Relaxed structures from a DFT study of interstitial N near the interface of SiO2 on Si3N4

They can include metastable forms and reference structures, such as a clean host or a free molecule. Learned potentials proposed many of the starting structures, and made any amorphous part.

A periodic cell (H22N163O150Si194, charge -1), relaxed in HSE06:
529
Lattice="11.3 11.3 0 -11.3 11.3 0 0.0291 0.0511 25.4063" pbc="T T T"
O 6.315 10.134 0.127
O -5.002 10.159 0.137
Si -4.436 8.639 0.234
Si 6.874 8.614 0.249
O -2.28 5.903 0.346
N 1.809 6.484 0.331
Si -8.091 9.737 0.313
Si 3.231 9.719 0.283
O -0.816 10.602 0.324
O 10.504 10.585 0.323
N -0.574 7.879 0.406
O -2.3 17.218 0.384
N 1.794 17.778 0.357
N -0.581 19.17 0.452
Si -1.647 2.264 0.687
Si -1.678 13.563 0.704
O 5.004 5.914 0.798
N -7.107 8.379 0.804
N 4.2 8.36 0.81
N 1.682 9.272 0.839
O 4.996 17.234 0.783
O -0.201 2.964 0.946
O -0.229 14.266 0.935
N 1.677 20.568 0.894
N 3.793 11.142 1.045
Si 1.163 2.032 1.065
N -7.53 11.151 1.096
Si 1.141 13.344 1.059
Si -5.162 16.095 1.099
Si 6.13 16.115 1.075
N -2.982 3.109 1.273
Si 3.488 3.841 1.328
Si -5.798 10.917 1.287
Si 5.522 10.913 1.262
N -3.009 14.404 1.31
Si 3.483 15.144 1.319
Si -1.281 6.635 1.386
Si -1.292 17.923 1.437
N -5.038 12.342 1.631
N 6.285 12.343 1.589
O -8.734 13.851 1.678
O 2.55 13.859 1.667
N -6.207 14.816 1.735
N 5.096 14.824 1.705
N -4.674 7.974 1.813
N 6.636 7.961 1.839
N -2.043 12.181 1.84
N 9.277 12.184 1.813
Si -0.685 11.139 1.882
Si 10.63 11.134 1.88
N -0.076 5.538 1.974
Si 1.545 6.157 1.956
N -0.093 16.819 2.017
Si 1.527 17.442 1.981
Si -3.533 12.903 2.089
Si 7.788 12.91 2.053
N 0.685 0.889 2.213
N 0.659 12.202 2.204
N 2.72 4.975 2.331
N 2.722 16.274 2.332
N -4.178 5.301 2.415
Si -6.267 8.423 2.366
Si 5.039 8.42 2.375
N -4.187 16.581 2.449
Si 1.31 9.201 2.538
Si 1.306 20.492 2.592
Si -5.787 13.458 2.737
Si 5.528 13.461 2.691
Si -3.249 3.912 2.781
N -0.31 9.774 2.836
N -6.099 10.06 2.799
N 5.207 10.064 2.776
Si 3.754 11.025 2.837
Si -3.264 15.194 2.827
Si -3.893 6.945 2.941
N -2.138 7.154 2.858
H -1.024 9.058 2.911
Si -7.549 11.022 2.894
N -2.15 18.396 2.934
N -0.315 21.081 2.856
Si -3.904 18.221 2.971
H -1.03 20.372 2.97
N 1.502 7.56 3.062
N 1.48 18.844 3.1
Si -0.298 4.652 3.424
N -4.229 13.846 3.426
N 7.086 13.858 3.382
H 3.619 6.914 3.47
N -8.919 10.186 3.526
N 2.375 10.203 3.453
Si -0.321 15.927 3.469
H 3.636 18.178 3.459
N -7.001 12.566 3.642
N 4.305 12.565 3.563
N 0.877 3.436 3.727
N -1.786 3.9 3.699
N -6.896 7.494 3.674
N 4.417 7.489 3.688
N 0.873 14.727 3.725
Si 0.705 1.701 3.827
Si 2.383 4.247 3.843
Si 0.69 13.001 3.817
N -1.808 15.153 3.751
Si 2.384 15.526 3.831
H -1.567 1.91 4.136
H -1.6 13.117 4.109
N -0.839 1.283 4.438
Si -1.619 6.79 4.497
N -0.832 12.579 4.471
N -0.128 6.036 4.606
N 6.825 7.334 4.598
N -4.471 7.432 4.553
Si -1.644 18.008 4.581
N 2.42 5.673 4.725
Si 1.363 6.937 4.718
N 2.408 16.931 4.737
N -0.134 17.294 4.661
Si 1.356 18.197 4.748
N 1.954 12.437 4.846
N -9.354 12.436 4.906
N 3.473 14.806 4.931
N 3.42 3.522 4.991
Si 3.517 13.139 5.029
N -2.838 5.638 5.055
Si -6.051 7.234 5.143
Si -9.422 10.709 5.116
Si 1.888 10.713 5.053
Si -7.792 13.159 5.112
H 7.537 13.838 5.102
Si 5.235 7.189 5.169
H -3.889 13.78 5.208
N -2.826 16.83 5.194
Si -2.194 4.137 5.414
Si -2.228 15.287 5.486
N 0.351 10.424 5.702
N 0.307 21.698 5.679
N -2.01 7.845 5.814
Si -0.978 11.637 5.837
Si 10.268 11.597 5.764
Si -3.494 6.918 5.89
N 8.182 14.107 5.856
Si 3.356 16.25 5.927
N -2.059 19.078 5.874
Si 3.291 4.982 5.966
N 4.852 5.652 6.033
N -3.24 14.007 5.969
N 4.884 16.992 5.969
Si -3.523 18.125 5.955
N 3.074 10.117 6.143
N 1.858 7.694 6.218
H 5.629 10.675 6.154
N 8.895 10.675 6.243
N 1.891 18.925 6.249
N -8.262 10.115 6.264
N -2.361 10.73 6.306
H -0.3 16.125 6.333
H -0.463 5.162 6.441
H -5.781 10.673 6.422
N -6.234 8.288 6.548
N 5.055 8.263 6.548
N 4.173 12.761 6.566
N -1.003 15.461 6.628
N -1.12 4.431 6.676
N -7.158 12.826 6.691
Si -7.944 8.492 6.827
Si 3.357 8.536 6.823
Si 4.373 11.045 6.801
Si -1.973 9.128 6.901
Si -2.054 20.392 6.911
Si -7.054 11.121 6.977
N -0.617 0.835 7.308
N 2.248 5.148 7.363
N -4.28 6.579 7.354
Si 0.42 10.658 7.417
N -0.484 12.157 7.358
Si 7.548 13.917 7.404
N 2.419 16.34 7.393
Si -5.53 16.557 7.45
Si 5.809 16.597 7.378
N -4.324 17.848 7.42
Si 0.308 21.922 7.391
N 6.083 14.886 7.498
N 6.855 12.335 7.58
Si -3.843 13.79 7.555
Si 1.82 6.778 7.736
N -3.603 9.17 7.706
N 7.629 9.194 7.717
Si -3.349 10.905 7.75
Si 7.904 10.941 7.673
N -5.259 14.829 7.653
Si -4.962 8.145 7.838
Si 1.917 17.973 7.764
Si 6.291 8.131 7.865
N -4.546 12.175 7.917
Si 4.785 13.728 7.914
N -0.51 9.305 7.962
N -0.585 20.566 7.97
Si -6.653 13.84 8.096
Si -1.054 3.847 8.25
N -9.725 11.501 8.152
Si -0.931 15.002 8.243
N 0.546 3.148 8.28
N 3.169 7.641 8.32
N 1.668 11.492 8.3
N 0.729 14.385 8.337
N 3.217 18.926 8.343
Si 0.466 1.483 8.417
N 4.249 10.418 8.417
N -2.381 2.782 8.484
N -2.37 14.017 8.491
Si 1.921 4.055 8.632
Si 0.534 12.745 8.582
N -7.125 10.84 8.699
N 5.889 12.624 8.671
Si 2.18 15.201 8.683
N 4.969 16.823 8.832
N 4.866 5.491 8.864
N 0.569 6.947 8.929
N -8.077 14.372 8.881
N 0.636 18.18 8.914
N 3.503 14.158 9.009
N 8.711 11.245 9.143
N -2.507 11.16 9.206
Si -5.679 11.67 9.241
Si 0.262 8.604 9.308
Si 2.776 10.751 9.348
Si 0.25 19.827 9.269
Si -8.748 10.952 9.426
Si -6.935 6.977 9.456
Si 4.277 6.968 9.458
N -5.652 8.144 9.456
N 5.628 8.052 9.499
Si 5.167 11.366 9.538
N -1.109 4.898 9.6
Si -1.999 12.769 9.605
Si 9.318 12.801 9.571
N -0.949 16.057 9.587
H -6.058 16.226 9.615
H 5.307 16.197 9.551
N -6.256 13.153 9.72
N 1.683 20.807 9.841
N 1.756 9.46 9.883
N -0.299 1.239 9.961
N -0.385 12.517 10.014
H -1.815 16.119 10.097
N 1.912 16.134 10.122
H -1.94 4.817 10.165
N 1.664 4.83 10.162
Si 0.219 5.768 10.207
Si 0.385 16.944 10.181
N 6.384 10.535 10.333
N -4.9 10.649 10.315
N 3.771 11.819 10.402
Si -7.794 13.585 10.418
Si 7.917 11.217 10.642
Si -3.324 11.187 10.695
N -8.952 12.275 10.662
Si 3.218 13.456 10.718
Si -5.452 9.128 10.849
N -0.403 8.726 10.881
Si 5.895 9.002 10.901
N -0.378 19.878 10.866
N 3.816 6.472 11.049
H -2.523 7.107 11.037
N -3.009 12.895 10.979
N 8.36 12.904 10.982
H -2.453 18.192 11.042
N 3.985 17.771 11.059
N 1.731 13.316 11.319
Si 0.591 0.813 11.35
Si 2.865 5.019 11.36
Si 3.092 16.268 11.357
Si 1.174 20.447 11.441
Si 1.148 9.296 11.472
Si 0.416 12.398 11.512
N -7.708 14.769 11.718
N 3.933 14.777 11.697
N -0.164 6.298 11.834
Si -1.345 7.6 11.761
N -0.045 17.456 11.813
Si -1.276 18.714 11.75
O -4.277 8.752 11.941
N -6.843 9.148 11.923
N 4.5 9.097 11.949
O 7.086 8.656 11.965
N -10.401 10.618 12.242
N 8.663 10.743 12.156
N 0.899 10.781 12.227
Si -7.504 7.601 12.33
Si 3.718 7.614 12.338
N -2.686 10.807 12.264
N 2.011 8.066 12.425
N 2.063 19.266 12.387
Si 9.049 12.437 12.46
Si -2.403 12.534 12.527
N -0.548 1.551 12.578
N -0.765 12.977 12.704
O 2.172 5.447 12.781
O 2.345 16.681 12.762
Si 1.112 6.67 12.934
Si 1.22 17.834 12.913
Si 7.448 9.908 12.988
Si -3.922 9.953 13.022
N 6.095 11.034 13.047
O -5.741 15.993 12.958
O 5.7 16.022 13.031
N -5.286 11.053 13.061
N -1.699 8.233 13.318
Si -6.741 10.208 13.328
Si 4.608 10.219 13.31
Si -6.861 14.828 13.261
Si 4.599 14.823 13.299
N -1.672 19.353 13.295
H -1.154 9.071 13.492
O -8.106 11.058 13.522
O 3.253 11.079 13.516
H -1.06 20.127 13.53
O -6.067 13.489 13.618
Si 1.657 10.831 13.743
O 8.061 12.881 13.687
O -3.434 13.006 13.704
O 5.45 13.528 13.713
N -6.614 7.042 13.785
N 4.608 7.007 13.777
Si -9.668 10.687 13.776
O -3.809 6.776 13.923
Si -5.337 17.225 13.931
O -3.882 18.001 13.9
Si -5.244 5.975 13.967
Si -4.926 12.442 13.99
Si 6.531 12.401 13.99
Si 0.079 1.843 14.117
O 1.151 3.04 14.171
Si 0.023 13.283 14.159
O 1.072 14.502 14.276
O 0.783 6.941 14.509
Si -2.878 7.987 14.533
O 0.867 18.102 14.491
Si -2.889 19.177 14.488
O 3.526 3.771 14.622
N 7.601 9.398 14.633
O -10.427 11.819 14.608
O 0.908 11.983 14.559
O 3.584 15.016 14.616
N -3.767 9.46 14.67
O 1.401 9.525 14.662
O 1.421 20.667 14.655
N -6.493 9.535 14.922
N 4.873 9.522 14.892
O -1.063 2.147 15.196
Si 4.483 7.912 15.242
Si -6.798 7.905 15.265
O -1.101 13.509 15.28
O -5.144 16.437 15.345
Si 2.184 3.279 15.408
O -5.052 5.205 15.391
Si 1.47 8.113 15.42
Si 2.218 14.614 15.425
Si 1.504 19.267 15.44
O -5.003 11.83 15.504
O 6.445 11.773 15.495
Si 6.314 10.139 15.626
Si -5.06 10.188 15.648
O 2.989 7.717 15.795
O 3.027 18.913 15.824
O -2.189 18.996 15.934
O -2.181 7.802 15.977
O -8.922 13.164 16.235
O 2.402 13.188 16.242
O 1.463 4.349 16.437
O -5.705 7.42 16.387
O 5.567 7.375 16.35
O 1.552 15.678 16.522
Si -5.012 17.258 16.724
Si -1.082 1.979 16.792
O -0.833 5.808 16.848
Si -4.97 6.014 16.775
O 0.779 8.288 16.865
Si -1.054 13.282 16.86
O -0.837 17.032 16.855
O 0.809 19.494 16.876
O 6.17 9.924 17.246
O -2.541 12.829 17.225
O 8.735 12.827 17.162
Si -2.028 18.053 17.231
O 0.064 0.964 17.283
Si -2.003 6.838 17.257
O -5.152 9.961 17.263
O 0.089 12.23 17.273
O -3.519 17.397 17.342
Si 0.163 4.661 17.392
O -3.488 6.183 17.408
Si -9.631 12.178 17.365
Si 1.696 12.199 17.362
Si 0.217 15.952 17.441
O -0.775 3.367 17.521
O -9.362 10.553 17.47
O 1.991 10.58 17.481
O -0.668 14.626 17.637
O -5.86 16.417 17.77
O 5.481 16.443 17.793
Si 1.22 9.269 18.086
Si 1.204 20.519 18.083
O -6.623 14.072 18.386
O 4.696 14.089 18.388
Si 7.968 13.07 18.55
Si 5.838 10.748 18.607
Si -5.467 10.762 18.638
Si -3.339 13.086 18.587
O -4.036 14.547 18.604
O 7.281 14.537 18.606
O -1.667 18.792 18.645
O -1.61 7.55 18.671
O -4.477 12 18.748
O 6.838 11.979 18.712
O -9.041 12.844 18.722
O 2.274 12.867 18.726
Si -5.513 15.196 18.748
O -0.22 20.964 18.722
O -0.182 9.736 18.76
O -6.927 11.441 18.78
O 4.39 11.456 18.754
Si 5.811 15.204 18.756
O 0.57 5.066 18.887
O 0.581 16.44 18.926
Si -7.482 12.922 19.135
Si 3.835 12.934 19.129
O 2.095 8.385 19.162
O 2.086 19.686 19.192
Si -1.339 20.12 19.535
Si -1.302 8.881 19.557
O 9.047 12.779 19.709
O -2.722 9.606 19.793
O 8.551 9.56 19.773
O -2.272 12.817 19.759
O 6.027 9.824 19.933
O -5.255 9.833 19.954
O 3.836 6.556 20.209
O -5.571 15.903 20.192
O 5.747 15.906 20.204
O 3.839 17.865 20.217
Si 0.728 4.959 20.484
Si 2.499 7.463 20.45
Si 0.733 16.281 20.519
Si 2.505 18.769 20.483
O 1.831 3.801 20.718
O -7.395 13.396 20.675
O 3.913 13.403 20.673
O 1.827 15.109 20.729
O 1.308 6.431 20.894
Si -3.918 9.847 20.873
Si 7.361 9.827 20.854
O 1.324 17.741 20.957
O -0.713 20.026 21.045
Si 4.831 5.604 21.086
O -0.68 8.769 21.062
Si 4.837 16.907 21.087
Si 8.963 12.271 21.241
O -0.652 4.535 21.28
Si -2.338 12.299 21.284
O -0.652 15.856 21.308
Si 3.121 3.235 21.506
O -3.631 11.321 21.535
O 7.659 11.309 21.495
Si 3.125 14.539 21.506
O 10.227 11.34 21.61
O -1.055 11.384 21.632
O 2.865 8.456 21.688
O 2.874 19.76 21.724
O 3.976 4.536 21.962
O -5.51 6.531 21.982
O 5.791 6.519 21.983
O -4.02 8.703 22.012
O 7.261 8.695 22.009
O 8.964 13.689 22.03
O 3.981 15.84 21.961
Si -0.449 9.978 22.145
O -2.347 13.715 22.077
Si -0.476 21.234 22.132
Si -1.263 3.541 22.449
O 1.129 10.278 22.375
O 1.1 21.545 22.36
Si -1.26 14.86 22.478
O -8.649 13.754 22.814
O 2.657 13.763 22.817
Si -4.49 7.4 22.874
Si 6.809 7.388 22.878
Si 2.192 9.2 22.943
O -0.018 2.685 22.997
Si -9.124 9.204 22.969
O -0.015 13.988 22.999
O -3.212 6.484 23.273
O -3.21 17.775 23.282
O -1.163 9.478 23.498
O -1.175 20.743 23.5
Si 1.402 2.939 23.682
O -1.983 4.322 23.675
O 1.455 4.616 23.749
Si 1.405 14.248 23.682
O -1.958 15.638 23.719
O 1.277 8.136 23.761
O 1.446 15.926 23.754
O 1.269 19.45 23.808
O 3.69 6.535 24.005
O 3.238 9.799 24.037
O 3.665 17.857 24.009
O -8.101 9.839 24.067
Si -2.967 5.362 24.428
N -5.192 7.796 24.385
N 6.12 7.771 24.399
Si -2.964 16.669 24.455
Si 2.547 5.501 24.577
Si 2.533 16.814 24.587
H -1.727 1.831 24.721
H -1.781 13.128 24.74
O 1.5 1.888 24.91
O 1.493 13.196 24.909
O -4.378 4.774 25.014
O -4.371 16.064 25.034
Si -6.598 7.177 25.13
Si 4.712 7.154 25.14
Si -1.344 9.281 25.083
Si -1.339 20.563 25.094
O 3.357 4.235 25.184
O 3.353 15.547 25.178
O -2.862 8.894 25.342
Si 1.079 7.993 25.354
O 8.446 8.877 25.363
Si 1.073 19.294 25.4
